Q: What does DFT-PBEsol give for ordered InP₀.₅As₀.₅ (P3m1) (remark: doubtful: the gap is so narrow that the bands may be crossed or inverted)?
A: The calculated E_gap is 0.06 eV.

Q: What does HISS give for Sn₃Ti₃ZrHf₂ (Amm2)?
A: The N(E) within ~0.2 eV of E_F is 0.443 states/eV per atom.

Task: estimate the PET-MAD-S 1.6 (machine-learned potential) result for CdPb₃Te₄ (R3̄m) (+1.2% biaxial strain in the (0001) plane).
Answer: E(ε) − E(0) 1.663 meV atom⁻¹ and mean in-plane stress σ_∥ (positive = tensile) 0.661 GPa

Q: What does WC give for MgSc₂CSn (P4/mmm)?
A: The volume is 17.7 A^3/atom.

Task: estimate the r2SCAN+D3(BJ) result for C₇H₅Br₂NO₂ (P1̄) (+3% uniaxial strain along [001]) (remark: doubtful).
Answer: conduction-band effective mass 6.40 mₑ

Task: estimate the DFT-r2SCAN result for AlIn₅N₃As₃ (P3m1).
Answer: volume 20.5 A^3/atom

Q: What does PBEsol+DMFT give for CoTaZrSi₂ (I4̄m2)?
A: The long-time d-shell moment in the paramagnet (maximum over sites) is 0.648 Bohr magnetons, the largest instantaneous d-shell magnetic moment is 1.527 Bohr magnetons and the quasiparticle mass enhancement is 1.518.

Task: estimate the ωB97X result for Zn2SnSe4 (I-42m).
Answer: volume 26.3 A^3/atom